{"formula": "Y2Cu2Cd", "sg": "Cmmm, No. 65", "xc": "DFT (r2SCAN)", "energy of formation [eV per atom]": -0.32}
{"formula": "Li2LaCu", "sg": "Cmcm, No. 63", "xc": "DFT (r2SCAN)", "energy of formation [eV per atom]": 0.00}
{"formula": "MgB", "sg": "P63/mmc, No. 194", "xc": "r2SCAN+rVV10", "energy of formation [eV per atom]": -0.13}
{"formula": "MgRhSi", "sg": "Pnma, No. 62", "xc": "DFT (r2SCAN)", "energy of formation [eV per atom]": -0.74}
{"formula": "CsHgBrCl2", "sg": "P3221, No. 154", "xc": "r2SCAN+rVV10", "energy of formation [eV per atom]": -1.39}
{"formula": "TlPb2S2Cl", "sg": "I4/mmm, No. 139", "xc": "r2SCAN+rVV10", "energy of formation [eV per atom]": -0.81}
{"formula": "titanium oxyfluoride", "sg": "P4mm, No. 99", "xc": "r2SCAN+rVV10", "energy of formation [eV per atom]": -3.50}
{"formula": "Pd4ZnAl3", "sg": "R-3m, No. 166", "xc": "DFT-PBEsol", "energy of formation [eV per atom]": -0.82}
{"formula": "K2NaAlAs2", "sg": "Ibam", "xc": "r2SCAN+rVV10", "energy of formation [eV per atom]": -0.73}
{"formula": "BaAuSb", "sg": "P63/mmc", "xc": "optB86b-vdW", "energy of formation [eV per atom]": -0.96}
{"formula": "beryllium imide", "sg": "Pmn21, No. 31", "xc": "r2SCAN+rVV10", "energy of formation [eV per atom]": -0.83}
{"formula": "PbMg(CO3)2", "sg": "R-3, No. 148", "xc": "DFT (r2SCAN)", "energy of formation [eV per atom]": -1.85}
{"formula": "AsPTe2I2", "sg": "P3m1, No. 156", "xc": "optB86b-vdW", "energy of formation [eV per atom]": -0.04}
{"formula": "BeAsH", "sg": "R3m, No. 160", "xc": "DFT-PBE", "energy of formation [eV per atom]": 0.11}
{"formula": "PdAuAl", "sg": "P4/mmm, No. 123", "xc": "DFT (r2SCAN)", "energy of formation [eV per atom]": -0.54}
{"formula": "TlIrCl6", "sg": "R-3m, No. 166", "xc": "rev-vdW-DF2", "energy of formation [eV per atom]": -0.69}
{"formula": "TlNbOI4", "sg": "C2, No. 5", "xc": "r2SCAN+rVV10", "energy of formation [eV per atom]": -1.08}
{"formula": "KIBr2Cl2", "sg": "P21/m, No. 11", "xc": "r2SCAN+rVV10", "energy of formation [eV per atom]": -0.83}
{"formula": "Tl4SiS4", "sg": "P21/c, No. 14", "xc": "r2SCAN+rVV10", "energy of formation [eV per atom]": -0.63}
{"formula": "PtBr2", "sg": "Pnnm", "xc": "r2SCAN+rVV10", "energy of formation [eV per atom]": -0.23, "observed": "PtBr2 (phase not stated): formation enthalpy -82 kJ/mol, or -0.283 eV/atom (298 K)"}
{"formula": "Cs2SnBr2Cl2", "sg": "I4/mmm", "xc": "r2SCAN+rVV10", "energy of formation [eV per atom]": -1.73}
{"formula": "Mg6AuGa2", "sg": "P-6, No. 174", "xc": "DFT (r2SCAN)", "energy of formation [eV per atom]": -0.27}
{"formula": "Mg2AlB6", "sg": "P6/mmm, No. 191", "xc": "DFT (r2SCAN)", "energy of formation [eV per atom]": -0.18}
{"formula": "Fe6CN2", "sg": "C2/m, No. 12", "xc": "DFT (r2SCAN)", "energy of formation [eV per atom]": 0.06}
{"formula": "NbBeGe", "sg": "P63/mmc", "xc": "DFT (r2SCAN)", "energy of formation [eV per atom]": -0.25}
{"formula": "ordered Ga0.5Al0.5F2", "sg": "C2/c, No. 15", "xc": "r2SCAN+rVV10", "energy of formation [eV per atom]": -3.14}
{"formula": "RbLuF4", "sg": "Cmcm, No. 63", "xc": "DFT (r2SCAN)", "energy of formation [eV per atom]": -3.91}
{"formula": "Rh3TlBi2", "sg": "P6/mmm", "xc": "r2SCAN+rVV10", "energy of formation [eV per atom]": -0.08}
{"formula": "Ta2BSe2", "sg": "P-3m1, No. 164", "xc": "DFT-PBE", "energy of formation [eV per atom]": -0.81}
{"formula": "RbAcHf2O6", "sg": "Pmn21, No. 31", "xc": "DFT-PBEsol", "energy of formation [eV per atom]": -3.29}
{"formula": "chromium arsenate", "sg": "Cmmm, No. 65", "xc": "DFT (r2SCAN)", "energy of formation [eV per atom]": -1.78, "observed": "CrAsO4 (phase not stated): formation enthalpy -1062.1 kJ/mol (298.15 K)"}
{"formula": "AgPb2", "sg": "I4/mcm, No. 140", "xc": "DFT (r2SCAN)", "energy of formation [eV per atom]": 0.02}